InS, atomically thin sheet, -1.5% biaxial strain in its plane | GGA-PBEsol | mean nearest-neighbor separation: 2.504 Å | thickness excluding van der Waals radii: 5.221 Å | shortest In nearest-neighbour distance: 2.504 Å | maximum first-shell In–neighbour separation r_max: 2.774 Å
HfS4V, atomically thin sheet, -0.8% uniaxial strain in its plane, at right angles to a shortest lattice vector | DFT-LDA | net spin moment: 0.14 μB per atom
Hg6S3SeTe2 [P31m, no. 157], on the lattice of Cd6S3Te2Se | revPBE+D3 | theoretical E_gap: 0.00 eV
Ir2O7V2 [Fd-3m, no. 227] | PBE+U | highest spin moment of any atom: 1.960 μ_B
Hf4SnZn [C2/m, no. 12], -3% biaxial strain in the (001) plane | revPBE | theoretical E_gap: 0.00 eV
CdO3Zn2 [C2, no. 5] | GGA-PBE | enthalpy of formation: -1.27 eV per atom
MoO6Re [P4/mmm, no. 123], +2% uniaxial strain along [100], other dimensions held | GGA-PBEsol (remark: doubtful) | energy difference ΔE with respect to the unstrained lattice: 9.739 meV atom⁻¹
Ga2GeSnTi2 [P4mm, no. 99] | revPBE | D(E) averaged from about 0.2 eV below to about 0.2 eV above EF: 0.637 states/eV per atom